ZnO, Al_{Zn}–Sn_{Zn} center, charge +1, Cs symmetry, local vibrational mode: the 7th highest of 7, in a phonon gap; DFT (r2SCAN) (remark: its lab check passed, but had no case like this; the structure may be metastable in r2SCAN); isotope shift of the harmonic wavenumber (¹⁸O in place of ¹⁶O at an O 1.79 Å from the defect's Al): -3.6 cm-1
cubic Y2O3 (Ia-3), Si_{Y}–V_{O} center, charge -1, C1 symmetry, local vibrational mode: the highest of 2, an asymmetric O-Si-O stretch; DFT (r2SCAN) (remark: its lab check passed, but had no case like this); isotope shift of the harmonic wavenumber (³⁰Si in place of ²⁸Si at the defect's Si): -7.6 cm-1
alpha-quartz GeO2 (P3121), Al on Ge's site next to P on Ge's site, charge 0, C1 symmetry, local vibrational mode: the 11th highest of 12, in a phonon gap; DFT (r2SCAN) (remark: its lab check passed, but had no case like this; may lie within the host's longitudinal optical band); isotope shift of the harmonic wavenumber (¹⁸O in place of ¹⁶O at an O 1.73 Å from the defect's Al): -3.8 cm-1
MgO, Al_{Mg}–B_{Mg} center, charge +1, Cs symmetry, local vibrational mode: the 3rd highest of 3; DFT (r2SCAN) (remark: its lab check passed, but had no case like this); isotope shift of the harmonic wavenumber (¹⁰B in place of ¹¹B at the defect's B): 21.6 cm-1; isotope shift of the harmonic wavenumber (¹⁸O in place of ¹⁶O at an O 1.55 Å from the defect's B): -4.6 cm-1
polar orthorhombic HfO2 (Pca21), N_{O}–Si_{Hf} center, charge -1, at a 4-fold site of O, C1 symmetry, local vibrational mode: the highest of 3; DFT (r2SCAN) (remark: its lab check passed, but had no case like this; the structure may be metastable in r2SCAN); isotope shift of the harmonic wavenumber (³⁰Si in place of ²⁸Si at the defect's Si): -2.1 cm-1; isotope shift of the harmonic wavenumber (¹⁵N in place of ¹⁴N at the defect's N): -8.6 cm-1; isotope shift of the harmonic wavenumber (¹⁸O in place of ¹⁶O at an O 1.68 Å from the defect's Si): -21.4 cm-1
GaN, B_{Ga}–Sn_{Ga} center, charge +1, C1 symmetry, local vibrational mode: the 4th highest of 7, mainly a stretch of N-B, in a phonon gap; DFT (r2SCAN) (remark: its lab check passed, but had no case like this); isotope shift of the harmonic wavenumber (¹⁰B in place of ¹¹B at the defect's B): 5.2 cm-1; isotope shift of the harmonic wavenumber (¹⁵N in place of ¹⁴N at an N 1.70 Å from the defect's B): -6.7 cm-1
monoclinic Ga2O3, Si_{Ga}–Zn_{Ga} center, charge 0, at a 4-fold site of Ga, C1 symmetry, local vibrational mode: the 3rd highest of 4, mainly a stretch of O-Si; DFT (r2SCAN) (remark: its lab check passed, but had no case like this; may lie within the host's longitudinal optical band); isotope shift of the harmonic wavenumber (³⁰Si in place of ²⁸Si at the defect's Si): -7.8 cm-1; isotope shift of the harmonic wavenumber (¹⁸O in place of ¹⁶O at an O 1.66 Å from the defect's Si): -20.2 cm-1
3C-SiC, Si_{i} defect, 3C polytype, charge 0, C2v symmetry, local vibrational mode: the 2nd highest of 4, mostly of atoms other than the defect's Si; DFT (r2SCAN) (remark: may lie within the host's longitudinal optical band); isotope shift of the harmonic wavenumber (³⁰Si in place of ²⁸Si at the defect's Si): -2.6 cm-1
2H-MoS2, C_{S}–C_{S} center, 2H polytype, at the measured lattice, charge 0, D3h symmetry, local vibrational mode: the highest of 5, shared by the defect's C and C; DFT (r2SCAN); isotope shift of the harmonic wavenumber (¹³C in place of ¹²C at both of the defect's C): -26.3 cm-1
HfZrO4 (Pc), N on O's site next to W on Hf's site, polar orthorhombic phase, Hf and Zr in alternate (001) planes, charge +3, at a 3-fold site of O, C1 symmetry, local vibrational mode: the 2nd highest of 2; DFT (r2SCAN) (remark: its lab check passed, but had no case like this; the structure may be metastable in r2SCAN; may lie within the host's longitudinal optical band); isotope shift of the harmonic wavenumber (¹⁵N in place of ¹⁴N at the defect's N): -13.8 cm-1; isotope shift of the harmonic wavenumber (¹⁸O in place of ¹⁶O at an O 1.46 Å from the defect's N): -21.5 cm-1
diamond-cubic Ge (Fd-3m), N on Ge's site next to interstitial O, at the measured lattice, charge +1, Cs symmetry, local vibrational mode: the 3rd highest of 5, shared by the defect's O and N; DFT (r2SCAN); isotope shift of the harmonic wavenumber (¹⁸O in place of ¹⁶O at the defect's O): -7.1 cm-1; isotope shift of the harmonic wavenumber (¹⁵N in place of ¹⁴N at the defect's N): -4.4 cm-1
CdTe, Cl_{Te}–H_{i} center, charge 0, Cs symmetry, local vibrational mode: the highest of 4, an asymmetric Cd-H-Cd stretch; DFT (r2SCAN) (remark: rough, as the stretch pulls hard on its neighbours); isotope shift of the harmonic wavenumber (D in place of the defect's H): -419.1 cm-1; harmonic H/D wavenumber ratio (D in place of the defect's H): 1.411
zinc-blende SiGe (F-43m), Sn on Ge's site next to interstitial F, an ordered alloy, charge +1, C1 but nearly Cs symmetry, local vibrational mode: the 3rd highest of 5 found about its light atoms, mostly of atoms other than the defect's F; DFT (r2SCAN) (remark: the defect has a further local mode, which wasn't calculated); isotope shift of the harmonic wavenumber (³⁰Si in place of ²⁸Si at a Si 1.68 Å from the defect's F): -5.4 cm-1